{"formula": "ordered In0.5Al0.5P0.5Sb0.5", "sg": "R3m", "xc": "r²SCAN0", "mean atomic volume [Å³/atom]": 27.0}